DFT results

[DFT-r2SCAN] elemental silicon in Fd-3m, Cd_Si at a 60-degree perfect dislocation, Burgers vector 1/2⟨110⟩, line along ⟨110⟩, glide plane (111), core structure: glide set, with a 5/7 ring and its core atoms paired along the line, one defect per 15.4 Å of line (remark: this method missed its lab check): binding energy to the dislocation (positive = attractive) at a Fermi level 0.21 eV above the VBM = 1.39 eV, binding energy to the dislocation (positive = attractive) at a Fermi level 0.34 eV above the VBM = 1.49 eV
[dielectric-dependent r2SCAN hybrid on r2SCAN geometries] germanium in Fd-3m, Ag_Ge at the 30° Shockley partial, Burgers vector 1/6⟨112⟩, line along ⟨110⟩, glide plane (111), core structure: glide set, with its core atoms paired along the line, one defect per 16.1 Å of line (remark: the same calculation in r2SCAN missed its lab check in Si; an electronic state is unsure): Eb to the dislocation (q = -1, Eb > 0 attractive) = 1.36 eV
[DFT-r2SCAN] gallium(III) arsenide in F-43m, Se substituting for As at the As core of a 30° Shockley partial, Burgers vector 1/6⟨112⟩, line along ⟨110⟩, glide plane (111), core structure: glide set, with its core atoms paired along the line, one defect per 16.0 Å of line (remark: this method missed its lab check in Si; includes the potential of a charged line, which depends on the cell): defect–dislocation binding energy at midgap EF, q = -1 at the core and q = +1 in the bulk, positive for attraction = 0.70 eV, Eb to the dislocation (q = +1, Eb > 0 attractive) = -0.03 eV
[HSE06 on r2SCAN geometries] indium(III) phosphide in F-43m, beryllium on the indium sublattice at the In core of an undissociated 60° perfect dislocation, Burgers vector 1/2⟨110⟩, line along ⟨110⟩, glide plane (111), core structure: glide set, with a 5/7 ring and a single period, one defect per 16.7 Å of line (remark: the same calculation in r2SCAN missed its lab check in Si; includes the potential of a charged line, which depends on the cell): binding energy to the dislocation (positive = attractive) at a Fermi level 0.24 eV above the VBM = 1.14 eV, binding energy to the dislocation (positive = attractive) at a Fermi level 1.2 eV above the VBM = 0.56 eV